Computed values

Formula  Space group  Case  Theory  Result
Sn$_{4}$AgPd  P4/mmm, No. 123  -  PET-MAD-S 1.6 (machine-learned potential)  bulk modulus 65 GPa
Mg2Sc2MnS6  -  (110) film, about 10 Å thick (on the ordered crystal's own axes), with O for the outermost S  HISS  ionization potential 5.08 eV